Computed values

Ga7PAs6 (R3m) by r2SCAN → volume 22.4 Å³ per atom
CaMgAg2Au3 (C2) by HSE12s → volume 20.0 Å³ per atom